Simulation summary

Calculations on a neutral Nb-site vacancy in TiSi2NbC4 (P3m1) (32-atom cell) with PBEsol yield an average DOS within approximately ±0.4 eV of the Fermi level of 0.194 states/eV per atom.
With HSE06, we obtain for a Sc-for-Pt substitution in L12 TiPt3 (8.33% Sc) (remark: doubtful) an average DOS within approximately ±0.4 eV of the Fermi level of 0.547 states/eV per atom.
With LDA, we obtain for a Cd-for-Ag substitution (14-fold site) in Ca2ScAg3 (P4/mmm) (1 in 12) an average DOS within approximately ±0.4 eV of the Fermi level of 0.763 states/eV per atom.
With WC, we obtain for an Al-for-Ge substitution (site 1 of 5) in Ti4GaGe7 (C2) (1 in 28) an average DOS within approximately ±0.4 eV of the Fermi level of 0.313 states/eV per atom.
With r²SCAN, we obtain for a S-for-O substitution in beta-CeZnPO (1 in 8) an average DOS within approximately ±0.4 eV of the Fermi level of 0.407 states/eV per atom, a degree of spin polarisation around EF of 94.41 %, a total magnetization of the cell of 8 Bohr magnetons and a highest spin moment of any atom of 0.953 Bohr magnetons.
Calculations on a Cd-for-In substitution in Mg2NbIn (P4/mmm) (1 in 8) with HSE06 yield an average DOS within approximately ±0.4 eV of the Fermi level of 0.305 states/eV per atom.
With PBEsol, we obtain for Y4InSe3 (I4/mmm) an average DOS within approximately ±0.4 eV of the Fermi level of 0.305 states/eV per atom.
With optB88-vdW, we obtain for PdPt23Te12 (Cm) an average DOS within approximately ±0.4 eV of the Fermi level of 0.460 states/eV per atom.
With r²SCAN, we obtain for TaNb2VN4 (P-6m2) (remark: doubtful: the average over energy may be far from the value at the Fermi level itself, and can even change the other way) an average DOS within approximately ±0.4 eV of the Fermi level of 0.140 states/eV per atom.
With r²SCAN, we obtain for famatinite-type Cu3AsSe4 an average DOS within approximately ±0.4 eV of the Fermi level of 0.341 states/eV per atom.
Calculations on IrPtB4 (Pmm2) with r²SCAN+rVV10 yield an average DOS within approximately ±0.4 eV of the Fermi level of 0.310 states/eV per atom.
Calculations on an Al-for-Zn substitution (site 1 of 3) in Sr2Pd3CuZn4 (P-4m2) (25% Al) with v2-sregTM yield an average DOS within approximately ±0.4 eV of the Fermi level of 0.426 states/eV per atom.
Calculations on a neutral S-site vacancy in Y4PtSe2S (P2/m) (32-atom cell) with HSE06 yield an average DOS within approximately ±0.4 eV of the Fermi level of 0.511 states/eV per atom.
With r²SCAN, we obtain for Ti2WCo3Al2Ge (Pm) an average DOS within approximately ±0.4 eV of the Fermi level of 0.712 states/eV per atom.
Calculations on CaHf4S8 (R-3m) with LDA yield an average DOS within approximately ±0.4 eV of the Fermi level of 0.308 states/eV per atom.
With r²SCAN+rVV10, we obtain for an Ag-for-Rh substitution in Ca2RhNiGe2 (P-4m2) (1 in 4) an average DOS within approximately ±0.4 eV of the Fermi level of 0.679 states/eV per atom.
Calculations on Ta4VCrFe2 (P4/mmm) with PBEsol yield an average DOS within approximately ±0.4 eV of the Fermi level of 0.788 states/eV per atom, a degree of spin polarisation around EF of 6.49 %, a highest spin moment of any atom of 0.465 Bohr magnetons and a mixing enthalpy with respect to Pm-3m Ta2CrFe and Pm-3m Ta2VFe of 8.780 meV atom⁻¹.
With HSE06, we obtain for an Au-for-Pd substitution in YPt5Pd2 (Pbam) (1 in 8) an average DOS within approximately ±0.4 eV of the Fermi level of 0.641 states/eV per atom.
With r²SCAN, we obtain for a neutral C vacancy (next to 1 V and 5 Zr) in Zr3V2C5 (C2/m) (30-atom cell) an average DOS within approximately ±0.4 eV of the Fermi level of 0.367 states/eV per atom.
With r²SCAN, we obtain for a neutral Pd vacancy (site 3 of 5) in Sc3Pd12Sn (P4/mmm) (32-atom cell) an average DOS within approximately ±0.4 eV of the Fermi level of 0.519 states/eV per atom.
With OFR2, we obtain for BaMgAuGe2 (F222) an average DOS within approximately ±0.4 eV of the Fermi level of 0.274 states/eV per atom.
With HSE06, we obtain for Sc2ZrAl6 (P6/mmm) an average DOS within approximately ±0.4 eV of the Fermi level of 0.297 states/eV per atom.
Calculations on a Cu-for-W substitution in trirutile WV2O6 (1 in 4) with PBEsol yield an average DOS within approximately ±0.4 eV of the Fermi level of 0.480 states/eV per atom, a degree of spin polarisation around EF of 54.56 %, a total magnetization of the cell of 10.52 Bohr magnetons and a highest spin moment of any atom of 1.187 Bohr magnetons.
With r²SCAN, we obtain for La3Zn2 (I4/mmm) an average DOS within approximately ±0.4 eV of the Fermi level of 0.984 states/eV per atom.
With HISS, we obtain for O substituting for N (site 2 of 4) in Zr2Ti4NbN7 (R-3m) (4.76% O) an average DOS within approximately ±0.4 eV of the Fermi level of 0.265 states/eV per atom.
With LDA, we obtain for a Cu-for-Mg substitution in Mg2AuZn3 (R-3m) (1 in 8) (remark: doubtful) an average DOS within approximately ±0.4 eV of the Fermi level of 0.217 states/eV per atom.
With r²SCAN, we obtain for Ru substituting for Nb in 1T-NbS2 (P-3m1) (1 in 9) an average DOS within approximately ±0.4 eV of the Fermi level of 0.391 states/eV per atom.
With r²SCAN+rVV10, we obtain for Fe8Pt6CoPd (P-1) (remark: doubtful: the cells may differ in a second way, such as a distortion that only some of them made, so their differences needn't come from the stated change) an average DOS within approximately ±0.4 eV of the Fermi level of 0.515 states/eV per atom and a degree of spin polarisation around EF of -55.17 %.
Calculations on Pd2Ni2SnGe (P-1) with BEEF-vdW yield an average DOS within approximately ±0.4 eV of the Fermi level of 0.284 states/eV per atom.
With r²SCAN, we obtain for Ca3PdZn8 (C2/m) an average DOS within approximately ±0.4 eV of the Fermi level of 0.395 states/eV per atom.
With r²SCAN, we obtain for a Sr-for-Ba substitution in BaSn2Ge2 (I4/mmm) (1 in 5) an average DOS within approximately ±0.4 eV of the Fermi level of 0.361 states/eV per atom.
Calculations on SrNi2Zn3 (P6/mmm) with WC yield an average DOS within approximately ±0.4 eV of the Fermi level of 0.502 states/eV per atom.